{"compound": "a-InZnO (In:Zn = 1:1)", "system": "O atom (bonded to 1 In and 3 Zn at 1.95 to 2.20 Å), sample 2, generated by quenching, no defect introduced", "method": "HSE06 on r2SCAN geometries", "remark": "such values missed their lab check; a learned potential made the glass; the sign means little, as η is near 1", "¹⁷O quadrupole coupling constant (C_Q) [MHz]": -1.51}
{"compound": "C54 Si2Ti", "system": "migration of the Ga(Ti)–V(Ti) pair, path: the lowest for long-range travel along one line", "method": "RPBE", "remark": "not checked against measurements", "migration energy [eV]": 3.48, "migration volume ΔVm = ∂Em/∂P [Å³]": 12.1, "biaxial strain sensitivity of the activation energy for migration, (001) plane, tension positive [meV/%]": -139, "slope of the hopping barrier versus tensile strain for uniaxial loading along [100] [meV/%]": -11}
{"compound": "Si46N32C26H28 model of a-SiCN:H at 21 at% H", "system": "reaction Si-H + H2O → Si-OH + H2 of one molecule with one Si-H bond, at one 1.49 Å bond picked for a low transition state and for a low product, with the attacked Si bonded to 1 H and 3 N, and the leaving H to 1 Si", "method": "r2SCAN+rVV10", "remark": "the glass is a bond-switching model; this glass's gap and easiest reactions may be those of defects", "zero-point contribution to the precursor-state energy (referenced to the gas-phase molecule and pristine glass) [eV]": 0.08, "ZPE correction to the barrier measured from the separated reactants (free gas and empty glass) [eV]": -0.02, "zero-point energy correction to the energy of reaction (from the gas-phase molecule and the empty glass, with the by-product released as free gas) [eV]": -0.14}
{"compound": "interstitial O in a stack of amorphous SiO2 between Pt(111) electrodes", "system": "3.9 Å inside the electrode from interface 1, 9.9×10¹³ per cm²", "method": "hybrid DFT (HSE06)", "remark": "one site in one model; includes a wider rearrangement of the stack; run without spin; only its sign was checked against measurements", "shift in electron barrier height (positive if the EWF increases) [eV]": 0.00}
{"compound": "free pair of neutral magnesium and tin atoms", "system": "collision: head-on, energy: CM frame, electronic state: lowest found", "method": "scalar-relativistic MP2", "remark": "not checked against measurements", "r_min at 1 eV [Å]": 2.120, "r_min at 3 eV [Å]": 1.928, "r_min at 10 eV [Å]": 1.621, "r_min at 30 eV [Å]": 1.308, "r_min at 100 eV [Å]": 1.010, "r_min at 1000 eV [Å]": 0.523}
{"compound": "a-SiO2 with an OH site density of 4.1 sites/nm²", "system": "reaction Ru(tmm)(CO)3 → Ru(tmm)(CO)2* + CO (Ru(tmm)(CO)3 = tricarbonyl(trimethylenemethane)ruthenium) at a full inhibitor layer of (dimethylamino)trimethylsilane (bound by SiMe3(NMe2) + H* → SiC3H9* + C2H7N; 2.8 per nm²), 1.45 nm² slab cell, gas phase at 10 Pa", "method": "transition-state theory on rev-vdW-DF2//r2SCAN+rVV10", "remark": "not checked against measurements; from a constrained structure, not a true saddle; one patch of a glass that a learned potential made; the slab has a lower form; with estimated vibrations", "Arrhenius parameter Ea for the rate constant from the adsorbed state at 250 °C [eV]": 3.52, "log10[k(250 °C)/s⁻¹] for the adsorbed precursor state reacting": -22.0, "log10 γ (γ = reaction probability per collision) at 250 °C": -36.2}
{"compound": "hydroxylated α-Al2O3(0001), with 15.3 bridging OH per nm²", "system": "O atom (bonded to Mo; accepting an H bond from O) of intact adsorbed MoOCl4, coverage 0.73 per nm²", "method": "r2SCAN ΔSCF on r2SCAN+rVV10 geometries", "remark": "not checked against measurements; a bond of the surface opens", "initial-state O 1s chemical shift referenced to Mo-bonded O in the free MoOCl4 molecule [eV]": -1.96}
{"compound": "gas-phase dissociative ionization e⁻ + nBuSH → CH2CH2SH⁺ (rearranged) + C2H5 + 2 e⁻", "system": "parent molecule: 1-butanethiol", "method": "CCSD(T)//ωB97X-D3(BJ)", "remark": "not checked against measurements", "0 K thermochemical threshold energy [eV]": 10.42}
{"compound": "CH3OH adsorbed on (10-11)-oriented ε-TaN terminated by nitrogen atoms", "method": "detailed balance with unit sticking on r2SCAN+rVV10//rev-vdW-DF2", "remark": "the same calculation in rev-vdW-DF2 missed its lab check on binding energies", "log10(k_des/s⁻¹) at 200 °C": -0.6, "log10(k_des/s⁻¹) at 300 °C": 2.3, "log10(k_des/s⁻¹) at 400 °C": 4.3}
{"compound": "H2O2 adsorbed at the bare (-111) face of monoclinic ZrO2", "system": "intact molecule, surface coverage 0.75 nm^-2", "method": "r2SCAN+rVV10", "remark": "at best metastable, as a reacted form is lower in r2SCAN+rVV10", "net atoms-in-molecules (Bader) charge on the adsorbate [e]": -0.06, "VL shift upon adsorption [eV]": 0.27}
{"compound": "surface reaction MoO2I2_ads → MoO2I_ads + I_ads on single-crystal Mo(321)", "method": "r2SCAN+rVV10//rev-vdW-DF2", "remark": "the same calculation in rev-vdW-DF2 missed its lab check; it probably has a faster way to split", "Ea from the adsorbed reactant [eV]": 0.18, "transition-state energy referenced to the vapour-phase reactant [eV]": -7.64}
{"compound": "aqueous cleavage of the Si-O bond of SiH(OH)2-OSiH3 (a cluster model of hydrogen silsesquioxane) by water (helped by H3PO4)", "system": "associative pathway, 3 additional explicit waters, etchant concentration 1 mol/L", "method": "r2SCAN-D4/SMD//B3LYP-D4", "remark": "this method missed its lab check", "ΔG(separated reactants → reactant complex) at 25 °C [kJ mol⁻¹]": 3.7, "G(first intermediate, adduct) − G(separated reactants) at 25 °C [kJ mol⁻¹]": 53.3, "G(INT2, adduct) − G(separated reactants) at 25 °C [kJ mol⁻¹]": 69.0, "relative Gibbs energy of the post-reaction complex (25 °C, separated reactants as zero) [kJ mol⁻¹]": 25.7}
{"compound": "diamond cubic Si", "space_group": "Fd-3m", "system": "Pt on Si's site next to Sn on Si's site, net spin 1 μB at charge +1 and 0 μB at charge 0", "method": "DFT (r2SCAN)", "remark": "the spin is unsure; such barriers missed their lab check, and real ones can be far lower", "Marcus barrier for electron capture in charge state +1 [eV]": 0.33, "Eb (Marcus), hole capture, q = 0 [eV]": 0.02}
{"compound": "SiH(NMe2)3 adsorbed on bare bixbyite Y2O3(111)", "system": "intact molecule, surface coverage 0.52 nm^-2", "method": "rev-vdW-DF2//r2SCAN+rVV10", "remark": "not checked against measurements; at best metastable, as a reacted form is lower in r2SCAN+rVV10", "E_ads (negative for stable adsorption) [eV]": -1.41}
{"compound": "aqueous reaction of HF with Si(OH)2F–NHSiH3 (a molecular model of silicon nitride) to cleave the Si–N linkage", "system": "associative pathway, 3 additional explicit waters, etchant concentration 1 mol/L", "method": "ωB97M-V/SMD//B3LYP-D4", "remark": "this method missed its lab check; ωB97M-V's Si-N barriers are far below those from measured etch rates", "overall free-energy barrier ΔG‡ (25 °C, largest climb from the reactants or any earlier minimum) [kJ mol⁻¹]": 40.9, "lg(k/s⁻¹) per bond from Eyring theory at 25 °C and c(etchant) = 1 mol/L": 5.6, "log_10 of the second-order transition-state theory rate constant per bond in M⁻¹ s⁻¹ (25 °C, dilute limit)": 5.6}
{"compound": "Si-Ge bond-breaking step in wet etching of SiGe (modeled by the Si(GeH3)2F-GeH3 cluster) by liquid water", "system": "associative mechanism, in pure water, 3 extra water molecules treated explicitly", "method": "LC-ωPBE-D3(BJ)/SMD//B3LYP-D4", "remark": "this method missed its lab check; the change with temperature is unreliable; ωB97M-V's barriers for Ge and SiGe are far above those from measured etch rates", "log10 of the Eyring rate constant per bond (s⁻¹) in pure water at 80 °C": -3.0, "log10 of the Eyring rate constant per bond (s⁻¹) in pure water at 160 °C": -1.6}